Simulation summary

When the Hacac(enol)/clean TiC(100) adsorption system (molecularly adsorbed at 0.82 per nm²) is calculated with rev-vdW-DF2 (remark: a bond of the surface opens), the shortest C(ads)–C(surf) bond is 1.48 Å.